[rev-vdW-DF2] boron arsenide (P6_3/mmc), two-dimensional (2D) nanosheet, layer count 4: average nearest-neighbor distance ⟨d_NN⟩ = 1.958 Å, mean layer spacing = 3.736 Å